compound, space group, case, method, remark, result, lab value
Sr4RuO6, R-3c, -, r2SCAN, -, density ρ 5.59 g/cc; energy relative to competing phases -2 meV per atom; cohesion energy 5.35 eV per atom, -
ScAsTe, Pnma, -, r2SCAN, -, "largest eigenvalue of κ_lat (r2SCAN, phonon BTE, T = 300 K) 5.76 W m-1 K-1; increase in κL from natural abundance to isotopically pure at 300 K in r2SCAN 1.2 %", -
TiTa4W3, R3m, -, r2SCAN, -, bulk modulus B 227 GPa, -
Fe5Al4Si, P4/mmm, -, r2SCAN, -, net magnetic moment μ 0.27 μB/atom, -
Hf3ZrO8, P2, -, r2SCAN, -, elastic shear modulus 78 GPa; tensile modulus 205 GPa, -
LaPtSi2 (100), Cmcm, -, r2SCAN, -, work function Φ 3.87 eV, -
CaCd2Te3, Cc, -, ensemble Monte Carlo (on r2SCAN's valleys corrected by HSE06), -, transient electron drift velocity averaged over the initial 50 nm at 100 kV/cm 2.32 10⁷ cm/s; drift velocity of electrons in an electric field of 100 kV/cm 0.62 10⁷ cm/s, -
Ti3SiN2, P63/mmc, -, r2SCAN, -, "r2SCAN resistivity of a square wire of width 8 nm at 300 K, including any spin-orbit correction 65.4 μΩ·cm; r2SCAN Drude scattering time τ of electrons at 300 K, including any SOC correction 9.2 fs; resistivity due to phonon scattering at 77 K, calculated with Ziman's formula 3.96 μΩ·cm; Drude plasma frequency from r2SCAN, SOC-corrected where applicable 3.17 eV; d ln ρe-ph/dT at T = 300 K (r2SCAN, SOC-corrected where applicable) 0.447 % per K; resistivity along the most resistive direction divided by that along the least resistive (r²SCAN, any spin-orbit correction included) 1.24", -
YbHg2 (10-11), P6/mmm, -, r2SCAN, -, work function Φ 3.52 eV, -
ZrTi2O, Cmmm, -, r2SCAN, -, intrinsic resistivity at 300 K 28.0 μΩ·cm, -
InSbS4, P2/m, -, "derived from AMSET without the carriers' screening of phonons (r2SCAN's bands fitted to HSE06's, with spin-orbit coupling), and from the phonons' Boltzmann equation (r2SCAN+rVV10)", -, maximum n-type thermoelectric figure of merit at 900 K (κL scaled from 300 K) 0.287, -
AuZn2, I4/mmm, -, r2SCAN, -, elastic shear modulus 20 GPa; tensile modulus 56 GPa, -
MgCo2O4, Fd-3m, "(100) surface, no spin", r2SCAN+U, may be polar, surface energy σ 2.35 J/m^2, -
Sc2AlN, C2/c, -, Boltzmann equation in r2SCAN, "without scattering by electrons; metallic, and in good metals electrons carry most of the heat; the lattice part leaves out scattering by electrons, so may be too high", "highest-to-lowest directional ratio of lattice thermal conductivity κl at 300 K obtained by solving the BTE with r2SCAN force constants 1.53; smallest principal value of the lattice thermal conductivity tensor at 300 K from the Boltzmann transport equation with r²SCAN 4.72 W m-1 K-1; r2SCAN BTE lattice thermal conductivity at 300 K, averaged over x, y and z 6.26 W m-1 K-1", -
Pt2Sn3, P63/mmc, -, r2SCAN, -, bulk modulus B 119 GPa, -
GaCrSe3, Pnma, -, r2SCAN+rVV10, -, net magnetic moment μ 0.00 μB/atom, -
InAsSe, C2/m, -, r2SCAN+rVV10, -, atomic volume 26.9 Å³/atom, -
InGeTe2, R-3m, -, r2SCAN+rVV10, -, E_form -0.19 eV per atom, -
Ca2FeIrO6 (001), P21/c, -, r2SCAN, -, surface energy σ 1.34 J/m^2, -
AgCd2GaTe4, I-42m, -, HSE06+D3, -, calculated Eg^dir 1.53 eV; density ρ 6.05 g/cc; energy relative to competing phases 7 meV per atom, -
MnGa2Se4, I-4, -, r2SCAN+rVV10, -, "phonon mean free path at which the normalized cumulative κL reaches 0.5 (BTE with r2SCAN, T = 300 K) 81.6 nm; 4-phonon to total scattering rate ratio for heat-carrying modes (phonon BTE, r2SCAN, 300 K) 8.5 %", -
ilmenite-type magnesium metastannate, -, -, HSE06+D3, -, calculated VBM–CBM gap 4.76 eV, "MgSnO3 (phase not stated): optical gap 3.38 eV (film, direct allowed, spray-deposited from 1:1 Mg:Sn solution, annealed at 500 C, Tauc plot)"
Ho3N2, P-3m1, element: Ho, "a learned potential, harmonic, on a structure that the potential relaxed and DFT didn't", -, "minimum optical mode frequency at Γ from a machine-learning force field (MLFF, imaginary modes negative) 74 cm⁻¹; highest zone-centre mode wavenumber from an ML force field neglecting LO/TO splitting 447 cm⁻¹; phonon ω_min over cell-doubling q (ML potential, < 0 if imaginary) 21 cm⁻¹; most negative phonon frequency (MLIP, 0 if no imaginary modes) 0 cm⁻¹; highest phonon frequency from a machine-learned interatomic potential 478 cm⁻¹; mean phonon frequency ⟨ω⟩ (MLIP) 236 cm⁻¹", -
russellite bismuth tungsten oxide, -, -, PBEsol, -, electronic contribution to the dielectric constant 6.41; frequency of the lowest-lying optic mode at the zone centre 34 cm⁻¹; frequency of the highest optical mode at the Γ point (LO–TO splitting included) 963 cm⁻¹; mean polar phonon frequency 88 cm⁻¹, -
NdCd4O(BO3)3, Cm, -, r2SCAN, 4f moments left out, net magnetic moment μ 0.00 μB/atom, -
InSb3Te6, P21/m, -, r2SCAN+rVV10, -, "largest eigenvalue of κ_lat (r2SCAN, phonon BTE, T = 300 K) 1.00 W m-1 K-1", -
double perovskite La2ZnPtO6, -, -, HSE06, -, calculated Eg^dir 3.40 eV, -
K2Ti12O25, P1, -, HSE06, -, electronic contribution to the dielectric constant 4.44; frequency of the lowest-lying optic mode at the zone centre 54 cm⁻¹; frequency of the highest optical mode at the Γ point (LO–TO splitting included) 1006 cm⁻¹, -
tetragonal calcium titanium trioxide, -, -, HSE06, -, E_form -3.26 eV per atom, CaTiO3 (β): formation enthalpy -1660.6 kJ/mol (298 K)
Li4Ni(PO4)2, P21/c, -, Boltzmann equation in r2SCAN+U, -, off-diagonal share of the phonon thermal conductivity at 300 K in an r2SCAN+U BTE calculation 40.00 %; mean relative phonon linewidth at 300 K (r2SCAN+U) 3.9 %, -
YBiTe3, R3m, -, HSE06+D3, -, calculated VBM–CBM gap 1.13 eV, -
TiMoRe2, Fm-3m, start: PBEsol, G0W0@PBEsol, -, "excited-electron lifetime at 2 eV from one-shot GW on top of PBEsol 14.4 fs; electron λ_inel (2 eV, G₀W₀ on PBEsol) 5.3 nm; τh at 2 eV (G₀W₀, PBEsol starting point) 11.9 fs; hole λ_inel (2 eV, G₀W₀ on PBEsol) 5.1 nm; electron λ_inel (5 eV, G₀W₀ on PBEsol) 1.4 nm", -